According to DFT-PBEsol, orthorhombic ordered Ni₂Ge₀.₇₅Si₀.₂₅ in Imm2 (3 GPa) has a DOS within ~0.4 eV of EF of 0.522 states/eV per atom.

According to MACE-MPA-0 (machine-learned potential), tetragonal NiCo₄Si₁₀ in I4/m has an atomic volume of 13.0 Å3/atom.

At the rev-vdW-DF2 level, orthorhombic Re₃WO₁₂ in Pmm2 shows a volumetric mass density of 7.762 g/cm³, an average nearest-neighbour interatomic distance of 1.821 angstrom, a lattice parameter along the a axis of 3.773 angstrom, a unit-cell edge length b of 3.788 angstrom, a cell parameter along the c axis of 13.99 angstrom and an average of the 5 shortest interatomic distances from the Re site of 1.886 angstrom.

At the WC level, cubic BiAgLi₂ in F-43m (ε_[001] = +0.5%, uniaxial) shows a DOS within ~0.2 eV of EF of 0.066 states/eV per atom.

According to DFT-PBE, orthorhombic V₃WO₈ in Pmmm ([010]–[001] shear strain: +4.5%) has a magnetic moment per atom of 0.35 Bohr magnetons per atom.

According to PET-OMAD-S (machine-learned potential), rhombohedral AlGa₂InSb₄ in R3m (under biaxial strain of +2% in the (11-20) plane) has an energy difference ΔE with respect to the unstrained lattice of 7.092 meV per atom and an avg. in-plane stress (+ = tension) of 1.836 GPa.

According to DFT-PBEsol, cubic AlCo in P2₁3 (+4.5% (111) biaxial strain, out-of-plane dimension fixed) has a DOS within ~0.2 eV of EF of 0.942 states/eV per atom and an avg. in-plane stress (+ = tension) of 14.56 GPa.

At the DFT-PBE level, tetragonal ordered PbSe₀.₅Te₀.₅ in P4/mmm (ε_[110] = +1.5%, uniaxial) (remark: doubtful: the gap is so narrow that the bands may be inverted) shows an effective mass of electrons of 0.14 m₀.

According to DFT-PBE, monoclinic ZnP₂O₆ in C2/c has a theoretical electronic band gap of 4.65 eV.

According to DFT-PBEsol, tetragonal SiGe₂N₄ in I-42d (under biaxial strain of -0.5% in the (001) plane) has a strain component in the direction normal to (001) of 0.562 %.

According to DFT-PBE, orthorhombic SnNbO₄ in Cmmm (3 GPa) has a DOS within ~0.2 eV of EF of 0.272 states/eV per atom.

At the PBE+D3(BJ) level, trigonal Ga₃InTe₂Se₂ in P3m1 shows an atomic volume of 28.5 Å3/atom.

At the DFT-PBEsol level, PbSrSn2O6 in P-6m2 (remark: doubtful) shows a reciprocal of the direction-averaged inverse hole effective mass of 1.228 m₀.

At the DFT-PBE level, tetragonal CdHg₂SeTe₂ in I-4m2 shows an atomic volume of 34.7 Å3/atom.

At the RPBE level, hexagonal Al₂CdSiO₆ in P-6m2 shows a DOS within ~0.2 eV of EF of 0.057 states/eV per atom.

According to DFT-PBEsol, CuAlSe2 in R-3m (remark: doubtful) has a reciprocal of the direction-averaged inverse hole effective mass of 0.555 m₀.

At the DFT-r2SCAN level, orthorhombic Al₂InP₃ in Pmm2 (ε_[010] = +2%, uniaxial) shows a lattice parameter along the a axis of 3.963 angstrom, a unit-cell edge length b of 12.15 angstrom, a cell parameter along the c axis of 5.550 angstrom, a volumetric mass density of 3.252 g/cm³, an average nearest-neighbour interatomic distance of 2.406 angstrom and a shortest P–neighbor distance in the first coordination shell of 2.369 angstrom.

At the DFT-HSE06 level, CuPt-ordered InP₀.₅As₀.₅ (under biaxial strain of +2% in the (0001) plane) (remark: doubtful: the step to a band edge, which was taken from another method's bands, may not hold here) shows a theoretical Eg^dir of 0.620 eV.

At the DFT-PBEsol level, Li3TaAs2Cl2 in Fmm2 (at 3 GPa) shows a theoretical electronic band gap of 0.00 eV.

According to PBE+U, tetragonal CoK₃F₅ in I4/mcm has a lattice parameter along the a axis of 7.256 angstrom and a cell parameter along the c axis of 12.35 angstrom.

At the DFT-PBE level, orthorhombic Cu₂NiCo in Imm2 (ε_[001] = +3%, uniaxial) shows a DOS within ~0.2 eV of EF of 1.026 states/eV per atom, an average band velocity magnitude at EF of 2.555 10⁵ m/s, a DOS spin polarization near EF of -64.67 % and a highest spin moment of any atom of 1.581 μ_B.

At the DFT-r2SCAN level, a 2D sheet of SnSb₂Te₄ shows a theoretical electronic band gap of 0.82 eV.

At the PBE0@PBE level, trigonal PtHfS₂Se₂ in P3m1 (+2% axial strain along [1-100] at fixed cross-section) shows a theoretical Eg^dir of 2.700 eV.

At the rigid-ion Morse (force field) level, hexagonal Li₈GeO₆ in P6₃cm (ε_[1-100] = +0.5%, uniaxial) shows an energy difference ΔE with respect to the unstrained lattice of 0.077 meV per atom and a σ_uniaxial (tensile > 0) of 0.493 GPa.